BO₃Pu (P2₁/m, monoclinic); HSE06 hybrid DFT; calculated band gap: 3.2 eV
YInGe2 (P4/mmm); r2SCAN meta-GGA; electrons per atom (filled shells, Ge 4s): 1.5; band centre from the Fermi level (filled shells, Ge 4s): -8.14 eV; electrons per atom (filled shells, Ge 4p): 2.6; band centre from the Fermi level (filled shells, Ge 4p): -3.03 eV
KSr2NpBr8 (P2/m); r²SCAN+rVV10; formation energy: -2.1 eV/atom
Cr₂LaMo₂O₁₂Sr₃ (Pm, monoclinic); r²SCAN+U shifted to the HSE06 gap; calculated onset above band gap: 0.55 eV; onset of direct absorption at 10 per μm: 1.37 eV; direct absorption at 589 nm: 1.1 per μm; efficiency of an ideal solar cell 0.5 μm thick by direct absorption: 11.3 %
Y2Fe2In (Cmmm); r2SCAN meta-GGA; magnetisation: 0.43 T; spin polarisation at Fermi level: -30 %
AlGa₄Mn (I4/mcm, tetragonal); r2SCAN meta-GGA (remark: metallic, and in good metals electrons carry most of the heat); bulk over shear modulus: 2.18; longitudinal sound speed: 4.37 km/s; transverse sound speed: 2.33 km/s; mean sound speed: 2.60 km/s; Debye temperature: 304 K; minimum lattice thermal conductivity: 0.77 W/(m K)
Nb₂RuZn₃ (P6₃/mmc, hexagonal); r2SCAN meta-GGA; unscreened plasma energy of free electrons: 2.98 eV; least unscreened plasma energy over polarisations: 2.83 eV; lowest plasmon: 17.34 eV; plasmonic quality −ε1/ε2 at 633 nm: 0.06; sunlight absorbed by an opaque piece: 36 %; daylight through a 10 nm film: 17 %
C₃H₆F₃O₃SSe₂ (P1̄, triclinic); r²SCAN+rVV10; electron effective mass: 0.91 m_e
Se₄V₂Zn (I4₁/amd, tetragonal); r2SCAN meta-GGA; bulk modulus: 73 GPa
NpO₄Ta (P2/c, monoclinic); r2SCAN meta-GGA; electron effective mass: 2.70 m_e
In₂TiZr (P4/mmm, tetragonal); r2SCAN meta-GGA; permittivity at 633 nm (ε1): 3.1; permittivity at 633 nm (ε2): 17
CoS₅Y₆ (C2/m, monoclinic); r2SCAN meta-GGA; magnetic moment: 0.1 μB/atom
FSeZn (C2, monoclinic); r2SCAN meta-GGA; formation energy: -1.5 eV/atom
Ba2Rh3IrSb4 (P-4m2); r2SCAN meta-GGA; log moment slope with log volume: 2.26; hydrostatic bulk modulus: 95.2 GPa
CsS₄Ta₂ (Pnnm, orthorhombic); r²SCAN+rVV10; interband ε2 (3 eV): 8.3; interband ε2 (5 eV): 6.2
CuFeZn₂ (R3̄m, rhombohedral); r2SCAN meta-GGA; field gradient Vzz (Fe): 3.81 ×10²¹ V/m²; field gradient's asymmetry (Fe): 0.00; field gradient Vzz (Cu): 2.07 ×10²¹ V/m²; field gradient's asymmetry (Cu): 0.00; quadrupole coupling size (Cu): 11.0 MHz; highest NQR line (Cu): 5.50 MHz
Cl₆Cs₂KPm (P2₁/c, monoclinic); r²SCAN+rVV10; electron mass (at 6° from the normal to the ab plane): 2.6 m_e; electron mass (along b): 4.0 m_e; electron mass (at 6° from a): 5.1 m_e
CeCrS₃ (Pnma, orthorhombic); HSE06 hybrid DFT; calculated least direct gap: 0.97 eV
BGa₃Ta₅ (P6₃/mcm, hexagonal); r2SCAN meta-GGA; electrons per atom (filled shells, B 2p): 2.5; band centre from the Fermi level (filled shells, B 2p): -3.62 eV
FrTi2Br7 (P21/m); r²SCAN+U+rVV10 shifted to the HSE06 gap; refractive index at long wavelengths: 1.98; electronic permittivity: 3.92; refractive index at 589 nm: 2.06; birefringence at long wavelengths: 0.109; birefringence at 589 nm: 0.144; onset of direct absorption at 1 per μm: 2.74 eV
Te₃Tl₅ (I4/mcm, tetragonal); r²SCAN+rVV10; reflectance (450 nm): 55 %; reflectance (550 nm): 52 %; reflectance (633 nm): 47 %; reflectance (650 nm): 46 %
Ga₆Mg₅Zn (Immm, orthorhombic); r2SCAN meta-GGA; elastic constant (C11): 96.2 GPa; elastic constant (C12): 38.4 GPa; elastic constant (C13): 30.8 GPa; elastic constant (C22): 105 GPa; elastic constant (C23): 39.6 GPa; elastic constant (C33): 96.2 GPa
F₆RuTi (R3̄, rhombohedral); r²SCAN + SOC; valence split off energy: 0.21 eV; valence spin splitting: 0.00 meV; valence spin splitting coefficient α: 0.00 eV Å; conduction spin splitting: 0.00 meV; conduction spin splitting coefficient α: 0.00 eV Å
lithium indium double tungstate (C2/c, monoclinic); r2SCAN meta-GGA; electrons per atom (filled shells, O 2p): 4.8; band centre from the valence band top (filled shells, O 2p): -2.25 eV